Calculated properties

1. Ba2AgZn3 [Fmmm]: DFT (r2SCAN) interband part of Im ε(ω) at a photon energy of 0.5 eV 56, interband part of Im ε(ω) at a photon energy of 0.75 eV 47, interband part of Im ε(ω) at a photon energy of 1 eV 38, interband part of Im ε(ω) at a photon energy of 1.25 eV 26, interband part of Im ε(ω) at a photon energy of 1.5 eV 14, interband part of Im ε(ω) at a photon energy of 2 eV 8.8
2. Mg2ZnAl9 [P4/mmm]: DFT (r2SCAN) interband part of Im ε(ω) at a photon energy of 0.5 eV 146, interband part of Im ε(ω) at a photon energy of 0.75 eV 94, interband part of Im ε(ω) at a photon energy of 1 eV 51, interband part of Im ε(ω) at a photon energy of 1.25 eV 34, interband part of Im ε(ω) at a photon energy of 1.5 eV 27, interband part of Im ε(ω) at a photon energy of 2 eV 35
3. tetragonal ScAu2Zn [P4/mmm]: DFT (r2SCAN) interband part of Im ε(ω) at a photon energy of 3 eV 12, interband part of Im ε(ω) at a photon energy of 5 eV 8.5
4. orthorhombic TbAsS [Pnma]: DFT (r2SCAN) interband part of Im ε(ω) at a photon energy of 0.5 eV 20, interband part of Im ε(ω) at a photon energy of 0.75 eV 22, interband part of Im ε(ω) at a photon energy of 1 eV 20, interband part of Im ε(ω) at a photon energy of 1.25 eV 17, interband part of Im ε(ω) at a photon energy of 1.5 eV 16, interband part of Im ε(ω) at a photon energy of 2 eV 17
5. tetragonal Zr2NbSn [P4/mmm]: DFT (r2SCAN) interband part of Im ε(ω) at a photon energy of 3 eV 16, interband part of Im ε(ω) at a photon energy of 5 eV 9.9
6. Pd3Ga2S2 [R-3m]: DFT (r2SCAN) interband part of Im ε(ω) at a photon energy of 3 eV 8.9, interband part of Im ε(ω) at a photon energy of 5 eV 6.4
7. hexagonal ThPtAl [P-62m]: DFT (r2SCAN) interband part of Im ε(ω) at a photon energy of 3 eV 13, interband part of Im ε(ω) at a photon energy of 5 eV 11
8. hexagonal HoCuGe [P63mc]: DFT (r2SCAN) interband part of Im ε(ω) at a photon energy of 3 eV 9.1, interband part of Im ε(ω) at a photon energy of 5 eV 11
9. La4Pt3 [R-3c]: DFT (r2SCAN) interband part of Im ε(ω) at a photon energy of 3 eV 7.8, interband part of Im ε(ω) at a photon energy of 5 eV 7.5
10. tetragonal CaMnFeP2 [I-4m2]: DFT (r2SCAN) interband part of Im ε(ω) at a photon energy of 0.5 eV 22, interband part of Im ε(ω) at a photon energy of 0.75 eV 18, interband part of Im ε(ω) at a photon energy of 1 eV 18, interband part of Im ε(ω) at a photon energy of 1.25 eV 16, interband part of Im ε(ω) at a photon energy of 1.5 eV 17, interband part of Im ε(ω) at a photon energy of 2 eV 18
11. tetragonal YNi2Sn2 [P4/nmm]: DFT (r2SCAN) interband part of Im ε(ω) at a photon energy of 0.5 eV 49, interband part of Im ε(ω) at a photon energy of 0.75 eV 31, interband part of Im ε(ω) at a photon energy of 1 eV 20, interband part of Im ε(ω) at a photon energy of 1.25 eV 17, interband part of Im ε(ω) at a photon energy of 1.5 eV 15, interband part of Im ε(ω) at a photon energy of 2 eV 11
12. hexagonal MoN [P63/mmc]: DFT (r2SCAN) interband part of Im ε(ω) at a photon energy of 0.5 eV 69, interband part of Im ε(ω) at a photon energy of 0.75 eV 61, interband part of Im ε(ω) at a photon energy of 1 eV 43, interband part of Im ε(ω) at a photon energy of 1.25 eV 29, interband part of Im ε(ω) at a photon energy of 1.5 eV 21, interband part of Im ε(ω) at a photon energy of 2 eV 14
13. tetragonal La2Au4Zn3Sn [P-4m2]: DFT (r2SCAN) interband part of Im ε(ω) at a photon energy of 3 eV 9.2, interband part of Im ε(ω) at a photon energy of 5 eV 7.6
14. WNiB [Pnma]: DFT (r2SCAN) interband part of Im ε(ω) at a photon energy of 0.5 eV 55, interband part of Im ε(ω) at a photon energy of 0.75 eV 35, interband part of Im ε(ω) at a photon energy of 1 eV 23, interband part of Im ε(ω) at a photon energy of 1.25 eV 26, interband part of Im ε(ω) at a photon energy of 1.5 eV 29, interband part of Im ε(ω) at a photon energy of 2 eV 28
15. hexagonal HfTi2 [P6/mmm]: DFT (r2SCAN) interband part of Im ε(ω) at a photon energy of 3 eV 16, interband part of Im ε(ω) at a photon energy of 5 eV 8.1
16. cubic ScHfPdAu [F-43m]: DFT (r2SCAN) interband part of Im ε(ω) at a photon energy of 0.5 eV 62, interband part of Im ε(ω) at a photon energy of 0.75 eV 31, interband part of Im ε(ω) at a photon energy of 1 eV 13, interband part of Im ε(ω) at a photon energy of 1.25 eV 8.5, interband part of Im ε(ω) at a photon energy of 1.5 eV 8.0, interband part of Im ε(ω) at a photon energy of 2 eV 6.5